With HSE06 hybrid DFT, we obtain for vacant O site near the boundary between non-crystalline Al2O3 and non-crystalline In3GaZn2O8 (site in the amorphous Al2O3 film, 0.4 Å off interface 1, CN = 3 (Al)) (remark: one site in one model; one charge is only metastable; not converged with the cell's size; a lower structure may be missing; this method missed its lab check) an E(+2/+1) − E_V, with E_V of amorphous In3GaZn2O8 of 5.04 eV, a CTL (+2/+1) depth below the a-In3GaZn2O8 CBM of -2.78 eV, an E(+2/+1) − E_V, with E_V of amorphous Al2O3 of 4.89 eV, a CTL (+2/+1) depth below the a-Al2O3 CBM of 0.55 eV, an E(+2/0) − E_V, with E_V of amorphous In3GaZn2O8 of 3.93 eV and a CTL (+2/0) depth below the a-In3GaZn2O8 CBM of -1.67 eV.
Calculations on V_O with added N near the a-HfO2/a-In3GaZn2O8 interface (2.9 Å deep in a-In3GaZn2O8, measured from interface 1) with TASK (remark: one site in one model; the glass itself may hold the carrier; the same calculation in HSE06 missed its lab check) yield an E(+2/-1) − E_V, with E_V of amorphous In3GaZn2O8 of 0.68 eV.